Computed values

## Mo4AlC2As (P-6m2), at the lattice parameters of Nb4AlC2As
GGA-PBEsol results
average DOS within approximately ±0.2 eV of the Fermi level: 0.660 states/eV per atom

## RbKTl2BrCl3 (Pm)
LDA results
electron effective mass m*: 0.42 m₀